We ran HSE06 on orthorhombic Y2Ga4AlInN8 (space group Amm2) and found that its threshold energy for strong absorption (10 per micrometer) is 3.724 eV, its reflectance at 589 nm is 18.03 %, its n(589 nm) is 2.476, its extinction coefficient at 589 nm is 0.000, its n(193 nm) is 2.695 and its extinction coefficient at 193 nm is 1.567.
When monoclinic Bi2AlS4I (space group C2/m) (biaxially strained by +2% in the (001) plane) is calculated with PBEsol, the threshold energy for strong absorption (10 per micrometer) is 2.240 eV, the reflectance at 589 nm is 38.24 %, the n(589 nm) is 4.218, the extinction coefficient at 589 nm is 0.300, the n(193 nm) is 1.548 and the extinction coefficient at 193 nm is 1.343.
When rhombohedral CaFeSb2O6 (space group R3) is calculated with PBEsol, the threshold energy for strong absorption (10 per micrometer) is 0.252 eV, the reflectance at 589 nm is 24.02 %, the n(589 nm) is 2.722, the extinction coefficient at 589 nm is 0.690, the n(193 nm) is 1.866 and the extinction coefficient at 193 nm is 1.310.
We ran LDA on trigonal CaSn2Te3 (space group P-3m1) and found that its threshold energy for strong absorption (10 per micrometer) is 1.410 eV, its reflectance at 589 nm is 58.62 %, its n(589 nm) is 5.851, its extinction coefficient at 589 nm is 3.101, its n(193 nm) is 1.095 and its extinction coefficient at 193 nm is 1.453.
We ran GW (G₀W₀@HSE06) on Li2BaSiO4 (space group I-42m) (-2% biaxial strain in the (100) plane) and found that its threshold energy for strong absorption (10 per micrometer) is 8.710 eV, its reflectance at 589 nm is 6.213 %, its n(589 nm) is 1.664, its extinction coefficient at 589 nm is 0.000, its n(193 nm) is 1.816 and its extinction coefficient at 193 nm is 0.000.
We ran HLE17 on orthorhombic B4BiAsSb2 (space group Amm2) (+1.6% (001) biaxial strain, out-of-plane dimension fixed) and found that its threshold energy for strong absorption (10 per micrometer) is 2.340 eV, its reflectance at 589 nm is 36.83 %, its n(589 nm) is 4.074, its extinction coefficient at 589 nm is 0.227, its n(193 nm) is 1.623 and its extinction coefficient at 193 nm is 3.077.
We ran evGW0@r2SCAN on Rb2InBiCl6 (space group Fm-3m) and found that its threshold energy for strong absorption (10 per micrometer) is 2.797 eV, its reflectance at 589 nm is 13.30 %, its n(589 nm) is 2.148, its extinction coefficient at 589 nm is 0.000, its n(193 nm) is 1.704 and its extinction coefficient at 193 nm is 0.526.
We ran HSE06 on magnesium metasilicate post-perovskite (biaxially strained by -3% in the (001) plane) and found that its threshold energy for strong absorption (10 per micrometer) is 9.269 eV, its reflectance at 589 nm is 6.715 %, its n(589 nm) is 1.700, its extinction coefficient at 589 nm is 0.000, its n(193 nm) is 1.810 and its extinction coefficient at 193 nm is 0.000. Experimentally, unstrained MgSiO3 (enstatite) has a refractive index of 1.66 (at 589 nm, single listed value).
We ran PBEsol on monoclinic Bi2AsS2 (space group C2/m) and found that its threshold energy for strong absorption (10 per micrometer) is 1.017 eV, its reflectance at 589 nm is 49.93 %, its n(589 nm) is 5.233, its extinction coefficient at 589 nm is 1.718, its n(193 nm) is 0.850 and its extinction coefficient at 193 nm is 2.043.
We ran LDA on orthorhombic silicon(IV) selenide (space group Ibam) and found that its threshold energy for strong absorption (10 per micrometer) is 3.133 eV, its reflectance at 589 nm is 20.02 %, its n(589 nm) is 2.619, its extinction coefficient at 589 nm is 0.002, its n(193 nm) is 2.242 and its extinction coefficient at 193 nm is 1.881.
We ran HSE03 on trigonal Ca3Mg2Cu2As4 (space group P-3m1) and found that its threshold energy for strong absorption (10 per micrometer) is 2.360 eV, its reflectance at 589 nm is 33.76 %, its n(589 nm) is 3.752, its extinction coefficient at 589 nm is 0.279, its n(193 nm) is 1.601 and its extinction coefficient at 193 nm is 2.137.
We ran r2SCAN on triclinic LaY5Sc2O12 (space group P1) and found that its threshold energy for strong absorption (10 per micrometer) is 5.431 eV, its reflectance at 589 nm is 11.47 %, its n(589 nm) is 2.024, its extinction coefficient at 589 nm is 0.000, its n(193 nm) is 2.686 and its extinction coefficient at 193 nm is 0.835.
When double perovskite Ba2YSbO6 (space group Fm-3m) is calculated with evGW0@r2SCAN, the threshold energy for strong absorption (10 per micrometer) is 7.359 eV, the reflectance at 589 nm is 9.484 %, the n(589 nm) is 1.890, the extinction coefficient at 589 nm is 0.000, the n(193 nm) is 2.250 and the extinction coefficient at 193 nm is 0.000.
We ran GW (G₀W₀@PBEsol) on orthorhombic GaNbF8 (space group Cmmm) and found that its threshold energy for strong absorption (10 per micrometer) is 8.751 eV, its reflectance at 589 nm is 3.950 %, its n(589 nm) is 1.496, its extinction coefficient at 589 nm is 0.000, its n(193 nm) is 1.595 and its extinction coefficient at 193 nm is 0.000.
We ran rev-vdW-DF2 on monoclinic Pb2HgO2Cl2 (space group C2/m) (biaxially strained by +2.4% in the (010) plane) and found that its threshold energy for strong absorption (10 per micrometer) is 3.074 eV, its reflectance at 589 nm is 19.56 %, its n(589 nm) is 2.586, its extinction coefficient at 589 nm is 0.000, its n(193 nm) is 2.125 and its extinction coefficient at 193 nm is 1.648.
When orthorhombic PdGeS (space group Pca21) (biaxially strained by +0.75% in the (010) plane) is calculated with PBEsol, the threshold energy for strong absorption (10 per micrometer) is 0.890 eV, the reflectance at 589 nm is 55.83 %, the n(589 nm) is 4.732, the extinction coefficient at 589 nm is 3.162, the n(193 nm) is 1.428 and the extinction coefficient at 193 nm is 1.736.